Simulation summary

tetragonal K2ReBr2Cl4 in I4/m; PBE with spin-orbit coupling in second variation; PBE magnetic anisotropy constant K: -2.74 MJ/m³; magnetocrystalline anisotropy energy per magnetic atom (PBE): -4.188 meV; μ_orb(PBE) of the highest-moment atom: -0.139 μ_B
YCo4Ni in P6/mmm; PBE with spin-orbit coupling in second variation; PBE magnetic anisotropy constant K: 2.86 MJ/m³; magnetocrystalline anisotropy energy per magnetic atom (PBE): 0.293 meV; μ_orb(PBE) of the highest-moment atom: 0.115 μ_B
tetragonal Ni7Pd in P4/mmm; PBE with spin-orbit coupling in second variation; PBE magnetic anisotropy constant K: -0.05 MJ/m³; magnetocrystalline anisotropy energy per magnetic atom (PBE): -0.004 meV; μ_orb(PBE) of the highest-moment atom: 0.050 μ_B
tetragonal CrMoH2Cl4 in P4/m; PBE with spin-orbit coupling in second variation; PBE magnetic anisotropy constant K: 0.63 MJ/m³; magnetocrystalline anisotropy energy per magnetic atom (PBE): 0.301 meV; μ_orb(PBE) of the highest-moment atom: -0.028 μ_B
tetragonal Li2FeInO4 in I-4m2; PBE with spin-orbit coupling in second variation; PBE magnetic anisotropy constant K: 2.04 MJ/m³; magnetocrystalline anisotropy energy per magnetic atom (PBE): 1.017 meV; μ_orb(PBE) of the highest-moment atom: 0.032 μ_B
Co4Ni in R-3m; PBE with spin-orbit coupling in second variation; PBE magnetic anisotropy constant K: 0.40 MJ/m³; magnetocrystalline anisotropy energy per magnetic atom (PBE): 0.027 meV; μ_orb(PBE) of the highest-moment atom: 0.090 μ_B
RbReF5 in C2/m; PBE with spin-orbit coupling in second variation; PBE magnetic anisotropy constant K: 32.59 MJ/m³; magnetocrystalline anisotropy energy per magnetic atom (PBE): 22.637 meV; μ_orb(PBE) of the highest-moment atom: -0.291 μ_B